Compound  Space group  Functional  Remark  Result
MnSc14HfO24  No. 2  r²SCAN  the magnetic order is undecided  largest atomic moment 4.20 μB; magnetisation 0.12 T; lead of parallel spins over the best other order 0.0 meV per magnetic atom
Y6NbO12  No. 148  r²SCAN  -  largest atomic moment 0.16 μB; magnetisation 0.05 T; size of the spin polarisation at Fermi level 100 %; lead of parallel spins over the best other order 15 meV per magnetic atom